First-principles data

| compound | case | theory | mean length of the B atom's bonds to the host (in the top atomic layer) [Å] | mean length of the B atom's bonds to the host (in the second atomic layer (a fourfold site next to two cations)) [Å] | mean length of the B atom's bonds to the host (in the second atomic layer (a threefold site next to one cation)) [Å] | mean length of the B atom's bonds to the host (in the fourth atomic layer) [Å] | mean length of the B atom's bonds to the host (in the sixth atomic layer) [Å] |
|---|---|---|---|---|---|---|---|
| (2×4) mixed-dimer phase of the bare InP(001) surface | neutral B atom on In's site, surface cell area 2.77 nm² | r²SCAN+rVV10 | 2.17 | 2.20 | 2.09 | 2.05 | 2.08 |